Simulation summary

formula  symmetry  system  theory  remark  result
ScNbNi6  P63/mmc, No. 194  -  r²SCAN  -  density 8.40 g/cm³; energy above competing phases -29 meV/atom; cohesive energy 5.17 eV/atom; states at Fermi level 0.24 per eV per atom
Rb2AgPS4  P-1, No. 2  -  an optimally tuned hybrid (PBE-based)  -  tuned share of exact exchange at short range 36.4 %; spread of the Wannier function that it's tuned on 2.96 Å²
Ca5P8  C2/m, No. 12  (010) surface  r²SCAN  -  surface energy 0.72 J/m²
Ti2Pd9Tl  P4/mmm, No. 123  (001) surface  r²SCAN  -  surface energy 1.23 J/m²
HoGa31O48  P1  (210) surface  r²SCAN  -  surface energy 1.34 J/m²
Sr2PdIn3  Cm, No. 8  (20-1) surface  r²SCAN  on the first side of (20−1), S next to Sr, H to Pd  energy of H2S's fragments side by side in r2SCAN -1.89 eV
Ti3W2Re3  Immm, No. 71  -  r²SCAN  -  density 14.55 g/cm³; energy above competing phases 6 meV/atom; cohesive energy 6.96 eV/atom; states at Fermi level 0.48 per eV per atom
PrMnCoGe2  I-4m2  -  r²SCAN  4f moments left out  largest atomic moment 3.49 μB; magnetisation 0.00 T; size of the spin polarisation at Fermi level 0.00 %; lead of parallel spins over the best other order -68 meV per magnetic atom